Calculated properties

tetragonal BiSc4Sb2 in I-42d, H(i)^0, 28-atom cell, from the pure elements by HSE06 hybrid DFT (remark: doubtful: it includes the strain energy of another functional's geometry) -> formation enthalpy -0.31 eV
cubic InAuSb in F-43m, V(Sb)^0, 48-atom cell, from the pure elements by OFR2 (remark: doubtful: it includes the strain energy of another functional's geometry) -> formation enthalpy -0.30 eV
Ta2WN3 in P-6m2, neutral W vacancy, 24-atom cell, from the pure elements by r²SCAN+SOC (remark: doubtful: it includes the strain energy of another functional's geometry) -> formation enthalpy -0.47 eV
rhombohedral TaHfC2 in R-3m, V(C)^0, 28-atom cell, from the pure elements by rev-vdW-DF2 (remark: doubtful: it includes the strain energy of another functional's geometry) -> formation enthalpy 1.21 eV
LiCa4B3N6 in Im-3m, neutral H interstitial, 28-atom cell, from the pure elements by r2SCAN meta-GGA -> formation enthalpy 1.90 eV
ZrTa3C4 in Pmmm, neutral Ta vacancy (site 1 of 2), 32-atom cell, from the pure elements by rev-vdW-DF2 (remark: doubtful: it includes the strain energy of another functional's geometry) -> formation enthalpy 5.03 eV
monoclinic Zn5MgS5Se in Pm, V(S)^0 (site 2 of 5), 24-atom cell, from the pure elements by DFT (PBEsol) -> formation enthalpy 3.83 eV
Sc2HfPd3Ge3 in Amm2, neutral Ge vacancy (next to 2 Hf, 3 Pd and 4 Sc), 36-atom cell, from the pure elements by r²SCAN+SOC (remark: doubtful: it includes the strain energy of another functional's geometry) -> formation enthalpy 3.02 eV
MoZn3 in Pm-3m, neutral Mo-on-Zn antisite, 32-atom cell, Zn-rich by HSE06 hybrid DFT (remark: doubtful: it includes the strain energy of another functional's geometry) -> formation enthalpy 1.84 eV
HgZn2SeTe2 in P3m1, neutral Hg-on-Zn antisite (site 4 of 4), 36-atom cell, from the pure elements by optPBE-vdW (remark: doubtful: it includes the strain energy of another functional's geometry) -> formation enthalpy 1.12 eV
orthorhombic Al6CoRh2Ru3 in Immm, Co(Ru)^0 (site 2 of 2), 24-atom cell, from the pure elements by HSE06 hybrid DFT (remark: doubtful: it includes the strain energy of another functional's geometry) -> formation enthalpy 0.93 eV
monoclinic SrBaSiO4 in P21/m, V(O)^0 (site 2 of 3), 56-atom cell, from the pure elements by optB88-vdW (remark: doubtful: it includes the strain energy of another functional's geometry) -> formation enthalpy 6.17 eV